Computed values

crystal, functional, remark, result
"HfO2 covered by crystalline Re3Mg, with 2 O/nm² at the interface", r2SCAN meta-GGA, a learned potential made the glass, separated-electrode WF 4.573 eV; unrelaxed W_sep 3.588 J/m²
La3Nb on amorphous ZrO2, r2SCAN meta-GGA, a learned potential made the glass, separated-electrode WF 2.811 eV
"ZrO2 covered by largely disordered AlLu, with 4.5 O/nm² at the interface", r2SCAN meta-GGA, a learned potential made the glass, separated-electrode WF 3.458 eV
Al2O3 covered by Al3Pd, r2SCAN meta-GGA, a learned potential made the glass, separated-electrode WF 4.164 eV; unrelaxed W_sep 1.508 J/m²
Al2O3 covered by crystalline OsTa, r2SCAN meta-GGA, a learned potential made the glass, separated-electrode WF 4.549 eV; unrelaxed W_sep 3.190 J/m²
Ni3Fe on amorphous Al2O3, r2SCAN meta-GGA, a learned potential made the glass, separated-electrode WF 4.375 eV; unrelaxed W_sep 1.692 J/m²
Al2O3 covered by Al3Si, r2SCAN meta-GGA, a learned potential made the glass, separated-electrode WF 4.223 eV; unrelaxed W_sep 1.802 J/m²
HfSiO4 covered by crystalline V3HfN4, r2SCAN meta-GGA, a learned potential made the glass, separated-electrode WF 3.027 eV; unrelaxed W_sep 1.301 J/m²